Compound, Symmetry, Case, Functional, Remark, Result, expt.
Y2ScAlN4, R3m, "(11-20) surface, 8.1 Å film", LDA, -, ionization potential 3.01 eV, -
corundum (Al2O3), -, "(0001) face, t_film = 6.6 Å", GGA-PBEsol, doubtful: it includes the strain energy of another functional's geometry, surface energy 1.64 J/m2, "Al2O3 (R-3c): mean surface energy = 1 J/m² (from equilibrium with liquid nickel, sessile drop)"
Gd4O4SeS, "P2/m, no. 10", -, PBE0, -, magnetic moment 2.80 μB/atom, -
Fe5Ni2, "C2/m, no. 12", -, r²SCAN, -, magnetic moment 2.13 μB/atom, -
TlI, I4/mmm, "Zn substituting for Tl, under +1% of biaxial strain in the (001) plane, 1 in 16", GGA-PBE, -, computed widest gap near the Fermi level 1.287 eV; computed gap between filled and empty levels 0.000 eV, undoped TlI (Cmcm): band gap = 2.8 eV
CsKBr2 (11-20), "R-3m, no. 166", t_film = 9.9 Å, GGA-PBE, -, surface energy 0.17 J/m2, -
MnP-type PdGe, Pnma, "(010) surface, 5.3 Å film", LDA, -, work function 4.75 eV, -
In2PSb (11-20), "R3m, no. 160", t_film = 4.4 Å, PET-MAD-S 1.6 (machine-learned potential), -, surface energy 0.43 J/m2, -
1T-PtSe2, "P-3m1, no. 164", "ultrathin sheet, N = 3 layers", optB88-vdW, -, cleavage energy 0.45 J/m2, -
Al3As2Sb, "Cm, no. 8", "Ge replacing Al (next to 3 As and 1 Sb), substituted fraction x = 1/15", GGA-PBE, -, lattice constant a 7.242 Å; lattice constant b 12.53 Å; lattice constant c 4.196 Å; mean distance from the doped site to its 4 nearest neighbours 2.634 Å; change in volume per atom 0.885 %, -
TiWN, "Cm, no. 8", -, PET-MAD-S 1.6 (machine-learned potential), -, bulk modulus 259 GPa, -
TaNbC2, "R-3m, no. 166", "Cr replacing Nb, substituted fraction x = 1/7", LDA, -, density of states within about 0.4 eV of the Fermi level 0.361 states/eV per atom, -